Simulation summary

r²SCAN run on MgTaPd₂ (space group P4/mmm) finished: modulus of rigidity (G) = 67.5 GPa, modulus of elasticity = 176 GPa, Poisson's ratio σ = 0.30, density = 11 g/cc, bulk modulus = 147 GPa, universal elastic anisotropy index = 0.83
r2SCAN+rVV10 run on ordered K₀.₅Li₀.₅BeCl₃ (space group R3̄) finished: energy above the hull (EAH) = 62 meV atom⁻¹, E_coh = 3.69 eV per atom, density = 1.91 g/cc
r²SCAN run on RhCuZn2 (space group I4/mmm) finished: g(E_F) = 0.25 per eV per atom
r²SCAN run on LaPt₄Zn₂Al (space group R3̄m) finished: Bader partial charge averaged over La sites = 1.66 e, Bader partial charge averaged over Pt sites = -1.24 e, Bader partial charge averaged over Zn sites = 0.55 e, Bader partial charge averaged over Al sites = 2.19 e
HSE run on C₆H₂N₂S₂ (space group P1̄) finished: calculated VBM–CBM gap = 2.90 eV
r²SCAN run on Ca₅Ti₂N₆ (space group P1̄) finished: energy above the hull (EAH) = 10 meV atom⁻¹, E_coh = 5.17 eV per atom, density = 3.24 g/cc
r²SCAN run on MgNiSn₄ (space group I4/mcm) finished: (ρλ)_max (worst transport axis) = 19.4 ×10⁻¹⁶ Ω m²
r²SCAN run on Cs₂BaPa₂O₇ (space group I4/mmm) finished: m_e* in the ab plane = 10 m0
r²SCAN run on VNiPd (space group Imm2) finished: plasma frequency = 3.17 eV, √⟨v_F²⟩ = 2.83 ×10⁵ m/s, λ × ρ_0 = 15.0 ×10⁻¹⁶ Ω m², lowest Drude plasma frequency = 2.46 eV, largest principal plasma frequency = 3.48 eV, electrical resistivity times electron mean free path (ρ·λ) for transport along the best axis = 11.6 ×10⁻¹⁶ Ω m²
r2SCAN+rVV10 run on K₂PCl₅ (space group I4mm) finished: energy offset between the first and second valence bands = 1.15 eV
r²SCAN run on TlAg(SO4)2 (space group C2/m) finished: minimum S–O interatomic distance = 1.44 Å, minimum Tl–O interatomic distance = 2.24 Å, minimum Ag–O interatomic distance = 2.39 Å
r²SCAN run on Pd₃Bi₂As₂ (space group P2₁/c) finished: minimum Pd–As interatomic distance = 2.47 Å, minimum Pd–Bi interatomic distance = 2.79 Å